magnesium vanadium iodide MgVI₄ (space group R3̄m, rhombohedral) by r2SCAN+D3(BJ) -> harmonic average of the effective mass of holes over crystal directions 3.829 mₑ, largest local magnetic moment (spin contribution) 2.823 μ_B
Pb2NiF6 (space group P-3), on the lattice of Sn2NiF6 by HSE06 -> calculated E_gap 5.4 eV
CsKRb2Mg4Sb4 (space group I4mm) by PBEsol+D3(BJ) -> harmonic average of the effective mass of holes over crystal directions 0.470 mₑ, alloy formation enthalpy from the P4mm parent compounds CsRbMg₂Sb₂ and KRbMg₂Sb₂ 1.737 meV per atom
rubidium platinum selenide RbPt₂Se₃ (space group R3̄m, rhombohedral) by LDA -> volume per atom 25 A^3/atom
TaAl intermetallic (space group P6₃/mmc, hexagonal) by LDA -> volume per atom 16 A^3/atom
CaCdPH (space group P63mc) by PBEsol -> lowest zone-center optical phonon frequency (negative if imaginary) 69.79 cm^-1, direction-averaged optical dielectric constant 8.806, isotropically averaged refractive index n(λ → ∞) 2.967
KVOBr3Cl (space group P1), +0.75% biaxial strain in the (001) plane by r2SCAN -> cell length b 6.785 Å, cell parameter along the c axis 7.262 Å, theoretical density 3.318 g/cm³, average nearest-neighbor distance ⟨d_NN⟩ 2.279 Å, shortest bond length from Br to its first coordination sphere 2.428 Å, longest center-to-vertex distance in the Br coordination polyhedron 2.458 Å
Sc₂ZnGeO₆ (space group R3, rhombohedral), +1.8% [112̄0]/[11̄00] shear strain by HSE06 -> calculated E_gap 5.3 eV
TlScF6 (space group R-3), at 15 GPa by LDA (remark: doubtful: it relaxed to a cell whose proportions differ from the given one's by over 8%) -> volume per atom 11 A^3/atom
cesium lithium mercury fluoride CsLiHgF₆ (space group P3m1, trigonal) by HSE06 (remark: doubtful: the average over energy may be far from the value at the Fermi level itself, and can even change the other way) -> DOS within ~0.2 eV of E_F 0.756 states/eV per atom
SrCa2Al (space group P4/mmm) by HSE12s -> θ_D from elastic constants 252.9 K
Mg₂Cd₂SSe₃ (space group P3m1, trigonal), (112̄0) biaxial strain, ε = -1% by PBEsol (remark: doubtful) -> ε(0) 9
Ca2OTe (space group P4/nmm) by r2SCAN-L -> volume per atom 23 A^3/atom
Sc2NbVO7 (space group Cm) by PBEsol+SOC -> largest local magnetic moment (spin contribution) 1.593 μ_B, maximum magnitude of the site-projected orbital moment 0.044 μ_B
Sn₂Ge₂STeSe₂ (space group Pm, monoclinic) by r2SCAN -> harmonic average of the effective mass of holes over crystal directions 1.376 mₑ
MoGeAs (space group P4/nmm, tetragonal) by LDA (remark: doubtful: it includes the strain energy of another functional's geometry) -> formation enthalpy -0.1 eV per atom